Calculated properties

According to r2SCAN meta-GGA, an O atom (neighbours Ga at 1.93 Å (which has 4 O), In at 2.16 Å (6 O), In at 2.18 Å (5 O), In at 2.41 Å (6 O)) in non-crystalline In–Ga–Zn oxide with [In]:[Ga]:[Zn] = 2:3:1 (quenched sample no. 2, free of defects) (remark: not checked against measurements; a learned potential made the glass) has an O 1s binding energy shift in the initial-state approximation, relative to the O mean in the pristine film of 0.28 eV.